Calculated properties

r2SCAN ΔSCF predicts that a Ti atom (bonded to 5 N at 2.00 to 2.14 Å and 1 H at 2.22 Å; bonded to the added H; in the electrode's outer plane against the amorphous HfO2) at H on O's site (2.1 Å into the amorphous HfO2 from the electrode's outer plane) in a stack of pair of (001) TiN electrodes separated by amorphous HfO2 and amorphous SiO2 (stack enriched in O by 1.7 atoms/nm²) (remark: atoms' shifts narrowly missed their lab check; one small model of the interface) has a ΔBE (Ti 2p, same atom, with defect minus without) of -0.30 eV.

HSE06 ΔSCF on r2SCAN geometries gives scandium on the titanium site in anatase (TiO2) (charge -1, atom: Ti with 6 O at 1.91 to 2.01 Å, 3.1 Å from the defect) (remark: such values missed their lab check, which had only other elements) a Ti 2p XPS chemical shift relative to the defect-free host of -0.16 eV.

r2SCAN ΔSCF predicts that an oxygen–strontium divacancy in tetragonal SrTiO3 (I4/mcm, No. 140) (charge 0, on the O site with 2 Ti at 1.96 Å and 4 Sr at 2.67 to 2.85 Å, atom: Ti with 5 O at 1.78 to 1.97 Å, 2.1 Å from the defect) (remark: such values missed their lab check, which had only other elements) has a Ti 2p XPS chemical shift relative to the defect-free host of -0.24 eV, an initial-state contribution to the Ti 2p core-level shift relative to the perfect crystal of -0.35 eV and a core-hole screening component of the titanium 2p XPS chemical shift vs. the defect-free crystal of 0.11 eV.

LAK ΔSCF on r2SCAN geometries predicts that a Ti atom (bonded to 3 N at 1.98 to 2.09 Å, 2 O at 2.17 to 2.18 Å and 1 Cl at 2.43 Å; bonded to the added Cl; in the electrode's outer plane that the polarization points away from) at Cl on O's site (1.6 Å into the orthorhombic Hf0.5Zr0.5O2 from the electrode's outer plane that the polarization points away from) in a stack of orthorhombic Hf0.5Zr0.5O2 sandwiched between two TiN(111) electrodes with 5.6 extra O/nm² (remark: atoms' shifts narrowly missed their lab check; one small model of the interface; the oxide has a head-to-head domain wall) has a ΔBE (Ti 2p, same atom, with defect minus without) of -0.42 eV.

r2SCAN ΔSCF predicts that a Ti atom (bonded to 4 N at 2.02 to 2.20 Å and 2 O at 2.07 to 2.23 Å; 2.2 Å from the defect's centre; in the electrode's outer plane) at an N vacancy (in the electrode's outer plane) in a stack of amorphous HfO2 sandwiched between TiN(001) electrodes with 5.2 additional O atoms/nm² (remark: atoms' shifts narrowly missed their lab check; one small model of the interface; the stack has a lower, rebuilt form; atoms move off their sites) has a ΔBE (Ti 2p, same atom, with defect minus without) of -0.07 eV.